According to r2SCAN meta-GGA, Ti₅C₄O(0001) (R-3m) (outermost layer half a plane of O, subsurface Ti) has a work function of 4.5 eV.

According to HSE06 hybrid DFT, a Fe dopant on a Ti site (Fe_Ti) in antiferrodistortive SrTiO₃ (remark: sensitive to the host's soft mode; the perfect host can distort, which the reference lacks; shallow levels aren't counted) has a highest stable charge state of 1 e and a q_min (most negative stable charge) of -2 e.

At the DD-RSH-CAM level, a Li dopant on a Sr site (Li_Sr) in SrGa₂O₄ (P2₁/c) (site 4e at 0.22 0.61 0.23) shows a luminescence band width at room temperature for capture of an electron by the defect with charge 0 of 0.80 eV.

According to r2SCAN with HSE06 band edges, SrLaInO4 (Pca21) has a p-type Fermi-level pinning energy relative to the valence band maximum of 1.55 eV and an n-type doping limit below the CBM of 1.49 eV.

According to r2SCAN meta-GGA, Cu₂CdSnSeS₃(20-1) (Cm) (outermost layer Cu₂SeS, subsurface CdSnS₂, from the bulk band edges) has an ionization energy of 5.7 eV.

According to r2SCAN meta-GGA, Ag₂CuSbS₄(110) (I-42m) (outermost layer half a plane of Ag₂S₂, subsurface CuSbS₂) has a surface energy γ of 0.3 J/m2.

At the r2SCAN meta-GGA level, CaMg₂Au(001) (Cmcm) (outermost layer Mg, subsurface CaAu) shows a work function of 3.3 eV.

According to r2SCAN with HSE06 band edges, H on C's site in 3C-SiC (F-43m) (remark: further charges may be stable) has a number of unpaired electrons in the +3 charge state of 0.00, a number of unpaired electrons in the +1 charge state of 0.00 and a number of unpaired electrons in the 0 charge state of 1.

At the r2SCAN with HSE06 band edges level, a S dopant on a F site (S_F) in YOF (P2₁/c) (remark: further charges may be stable) shows a number of unpaired electrons in the +3 charge state of 0.00, a number of unpaired electrons in the +1 charge state of 0.00, a number of unpaired electrons in the 0 charge state of 1 and a number of unpaired electrons in the -1 charge state of 0.00.

At the r2SCAN with HSE06 band edges level, the H vacancy (V_H) in Ca₂Mg(PO₄)₂·2H₂O (P-1) (site 2i at 0.08 0.17 0.68) shows a (+/0) donor level above the valence band of 0.89 eV, a (+/0) donor level below the conduction band of 6.58 eV, a (0/-) acceptor level above the valence band of 1.86 eV and a (0/-) acceptor level below the conduction band of 5.61 eV.

At the r2SCAN with HSE06 band edges level, antisite Zn on the S sublattice (Zn_S) in Y₂ZnS₄ (Pnma) (site 8d at 0.17 0.52 0.25) (remark: further charges may be stable) shows a 0–0 transition energy for hole capture starting from charge state +3 of 1.71 eV, a relaxation energy for hole capture in charge state +3 of 1.25 eV, a ⟨ħω⟩ (h⁺ capture, initial q = +3) of 20 meV, a lower-bound estimate of the Huang–Rhys parameter S for hole trapping in charge state +3 of 63.0 and a classical activation energy for non-radiative capture of a hole by the defect with charge +3 of 0.04 eV.

At the r2SCAN with HSE06 band edges level, K on Ba's site in Ba(PF6)F (P-1) (remark: further charges may be stable) shows a (0/-) acceptor level above the valence band of 2.80 eV and a (0/-) acceptor level below the conduction band of 5.89 eV.

At the r2SCAN meta-GGA level, FeMo₂S₄(10-1) (C2/c) (outermost layer 2 S, subsurface S) shows a mean of the two principal surface stresses (tension positive) of 0.7 N/m.

According to r2SCAN meta-GGA, SrAuSi₃(001) (I4mm) (outermost layer half a plane of Sr, subsurface Si and, on the other side, outermost layer half a plane of Sr, subsurface Au) has an average surface energy of 1.09 J/m2 and a mean surface stress (fxx + fyy)/2 (tension positive) of 0.0 N/m.

At the r2SCAN meta-GGA level, B on Si's site next to Si on N's site in β-Si3N4 (P63/m) (remark: B_Si–Si_N can rearrange into a lower defect) shows an association energy for (B_Si–Si_N)²⁺ from B_Si⁰ + Si_N²⁺ (positive if bound) of 3.61 eV and an association energy for (B_Si–Si_N)⁺ from B_Si⁰ + Si_N⁺ (positive if bound) of 2.53 eV.

According to HSE06 hybrid DFT, TlTbSe₂(10-110) (R-3m) (outermost layer Se, subsurface TlTb, from the bulk band edges) (remark: 4f levels left out) has an ionization energy of 4.6 eV.

At the r2SCAN meta-GGA level, the (10-10) surface of Ba3CdTa2O9 (P-3m1) (ending in half a plane of BaCdO over 2 O) shows an outward displacement of the outermost O atoms relative to the slab centre of -0.39 Å, an outward displacement of the outermost Cd atoms relative to the slab centre of -0.39 Å and an outward displacement of the outermost Ba atoms relative to the slab centre of -0.12 Å.

At the r2SCAN meta-GGA level, Y₂Ni₂In(010) (Cmmm) (outermost layer Y, subsurface Ni) shows a work function of 2.8 eV.

According to r2SCAN+rVV10 with HSE06 band edges, the H vacancy (V_H) in C₁₁H₁₀Cu₂I₂N₂S (P-1) (site 2i at 0.02 0.3 0.03) (remark: further charges may be stable) has a number of unpaired electrons in the 0 charge state of 1 and a number of unpaired electrons in the -1 charge state of 0.00.

According to r2SCAN+U+rVV10, BaAg₂MnBr₈ (P-1) has a layer exfoliation energy of 14.3 meV/Å², an E_exf of 73 meV per atom, a monolayer ionization energy of 6.86 eV and an electron affinity of an isolated layer of 6.37 eV.

According to HSE06 hybrid DFT, the Mg vacancy (V_Mg) in Li₂MgSi (P-43m) (site 3c at 0 0.5 0.5) has a (0/-) acceptor level above the valence band of 0.00 eV, a (0/-) acceptor level below the conduction band of 0.49 eV, a (-/2-) double acceptor level above the valence band of 0.02 eV and a (-/2-) double acceptor level below the conduction band of 0.47 eV.

At the r2SCAN with HSE06 band edges level, a C dopant on a P site (C_P) in ordered MgSn₀.₅Si₀.₅P₂ (I-4) (in the growth that favours it most) shows an E_form at the VBM (q = +1) of 3.71 eV, an E_form at the VBM (q = 0) of 3.18 eV and an E_form at the VBM (q = -1) of 3.67 eV.

At the r2SCAN meta-GGA level, Ti₄CN₃(210) (Pm-3m) (outermost layer Ti₂CN, subsurface Ti₂N₂ and, on the other side, outermost layer Ti₂N₂, subsurface Ti₂CN) shows an average surface energy of 2.39 J/m2 and a mean surface stress (fxx + fyy)/2 (tension positive) of 1.5 N/m.

According to r2SCAN with HSE06 band edges, Sn on Bi's site in BiZn2VO6 (P-1) (in the growth that favours it most) (remark: further charges may be stable) has an E_form at the VBM (q = +1) of -0.84 eV, an E_form at the VBM (q = 0) of 1.53 eV and an E_form at the VBM (q = -1) of 3.80 eV.

At the r2SCAN+rVV10 with HSE06 band edges level, Ni on Al's site in K3AlP2 (P-1) (site 2i at 0.35 0.22 0.57) (remark: further charges may be stable) shows an E_ZPL (electron capture, initial charge 0) of 0.91 eV, a reorganization energy for electron capture by the q = 0 defect of 0.40 eV, a ⟨ħω⟩ (e⁻ capture, initial q = 0) of 32 meV, a Huang–Rhys factor (lower bound) for electron capture in the 0 charge state of 12.7, a classical energy barrier to non-radiative electron capture by the defect in charge state 0 of 0.16 eV and an emission peak energy for radiative electron capture in charge state 0 of 0.51 eV.

At the r2SCAN meta-GGA level, Bi₃RuO₇(111) (C222₁) (outermost layer O (out of Bi₂O), subsurface O, from the bulk band edges) shows an ionization energy of 5.4 eV.

At the RPA+ on r2SCAN's orbitals level, migration of the Br interstitial in GaP (zinc-blende, q=+1) (remark: not checked against measurements) shows a migration barrier in all three dimensions of 1.03 eV.

At the r2SCAN meta-GGA level, the (001) surface of LaY3S6 (P21/m) (ending in S over YS, from the bulk band edges) shows an ionization energy of 5.2 eV.

According to r2SCAN+rVV10, SrZrAs₂(10-14) (R-3m) (outermost layer As, subsurface SrZr) has an outward displacement of the outermost As atoms relative to the slab centre of 0.04 Å.

At the r2SCAN+rVV10 level, ordered Sr₀.₂Ca₀.₈Se(101) (C2/m) (outermost layer SrCa₄Se₅, subsurface SrCa₄Se₅) shows an outward displacement of the outermost Se atoms relative to the slab centre of 0.04 Å, an outward displacement of the outermost Ca atoms relative to the slab centre of -0.10 Å and an outward displacement of the outermost Sr atoms relative to the slab centre of 0.02 Å.

At the r2SCAN with HSE06 band edges level, the Ge vacancy (V_Ge) in chalcopyrite-type ZnGeP₂ (remark: further charges may be stable) shows an E_ZPL (electron capture, initial charge +1) of 1.55 eV, a reorganization energy for electron capture by the q = +1 defect of 0.35 eV, a ⟨ħω⟩ (e⁻ capture, initial q = +1) of 25 meV, a Huang–Rhys factor (lower bound) for electron capture in the +1 charge state of 13.8, a classical energy barrier to non-radiative electron capture by the defect in charge state +1 of 1.04 eV and an emission peak energy for radiative electron capture in charge state +1 of 1.20 eV.

According to HSE06 hybrid DFT, the vacancy-F pair (V_N–F_O) in sinoite (Si₂N₂O) (remark: F_O–v_N(0) can rearrange into a lower defect; F_O–v_N can rearrange into a lower defect) has a M_tot (q = 0) of 0 μB.